Calculated properties

DFT-r2SCAN predicts that orthorhombic MgNaF3 in No. 62 has a static dielectric constant κ of 6.8.
DFT-r2SCAN gives monoclinic LiNa2F3 in No. 12 a high-frequency relative permittivity of 1.87, a frequency of the lowest-lying optical mode of 150 cm⁻¹, an ω_max(Γ) with LO–TO splitting of 515 cm⁻¹ and a vibrational frequency of lithium moving in phase with its own copies of 311 cm⁻¹.
r2SCAN+rVV10 predicts that tetragonal HoPS4 in No. 142 has a volume per atom of 22.2 Å3/atom.
DFT-PBE predicts that hexagonal Be3Pd in No. 194 has a density of 5.65 g/cm³, an energy relative to the most stable decomposition products of 72 meV per atom, a cohesive energy of 4.03 eV per atom and a N(E_F) of 0.28 per eV per atom.
DFT-HSE06 predicts that rhombohedral AcYCs2S4 in No. 166 has a calculated bandgap energy of 3.29 eV.
DFT-HSE06 gives cubic Be2C in No. 225 a net magnetization of 0.00 Bohr magnetons per atom.
r2SCAN, from the Fermi surface gives orthorhombic CuCoMnGe2 in No. 51 a mean intraband plasma frequency of 3.47 eV.
B3LYP gives tetragonal Mo2AgLaO8 in No. 82 a calculated bandgap energy of 4.60 eV.
r2SCAN+rVV10, from the optical spectrum predicts that tetragonal Y2SbO2 in No. 139 has a Drude plasma energy ħω_p of 4.80 eV.
r2SCAN+D4 gives monoclinic LiSi2As3 in No. 9 an E_form of -0.26 eV per atom.
DFT-r2SCAN predicts that rhombohedral ZnRuSrH6 in No. 160 has a volume per atom of 10.8 Å3/atom.
DFT-r2SCAN predicts that tetragonal BeC7N2 in No. 119 (remark: without LO-TO splitting) has a highest Γ-point phonon frequency of 1330 cm⁻¹.